Computed values

HSEsol gives an atomically thin sheet of SnGeSSe (+2% biaxial strain in its plane) a calculated smallest direct gap of 1.698 eV.

GW (G0W0 from PBEsol) predicts that Pb₂HfTiO₆ [P4/mmm] has a calculated smallest direct gap of 2.945 eV.

PBE0@PBE predicts that BaSeO₄ [F4̄3m] has a calculated smallest direct gap of 6.120 eV.

WC gives MgCdSn₂O₆ [R3] a calculated smallest direct gap of 1.814 eV.

GW (G0W0 from PBE) gives tetragonal PbTiO₃ [P4mm] a calculated smallest direct gap of 3.940 eV.

HSE06 predicts that cubic perovskite BaTiO₃ (+0.8% biaxial strain in the (001) plane) has a calculated smallest direct gap of 3.128 eV. Experimentally, unstrained BaTiO3 (Pm-3m) has a band gap of 3.41 eV (thermal gap from high-temperature equilibrium conductivity (above 600 C), conductivity minimum vs PO2).

HSE06@PBE predicts that GaS [P63mc] (+3.38% shear strain between [1-100] and [11-20]) has a calculated smallest direct gap of 2.494 eV. Experimentally, unstrained GaS (P63/mmc) has a smallest direct gap of 2.83 eV (single crystal, 298 K, peak position, possibly excitonic, reflection peak).

HSE06 gives NaAuC₂N₂ [R3̄] (at 2.5 GPa) a calculated smallest direct gap of 1.665 eV.

PBEsol gives thortveitite-type Y₂Si₂O₇ (-3% biaxial strain in the (100) plane) a calculated smallest direct gap of 4.760 eV.

PW91 gives ordered GeS₀.₅Te₀.₅ [Pm] (+1.6% biaxial strain in the (100) plane, other dimensions held) a calculated smallest direct gap of 0.532 eV.

PBEsol+SOC gives an atomically thin sheet of H₂CdO₂ (-1% biaxial strain in its plane) a calculated smallest direct gap of 2.171 eV.

LDA predicts that Rb₂Pd₃Se₄ [Fddd] (+2% uniaxial strain along [010]) has a calculated smallest direct gap of 0.993 eV.